Computed values

cubic thallium manganese trichloride; PBE+D3 (remark: D3 may have made this false); atomic volume: 25.5 Å3/atom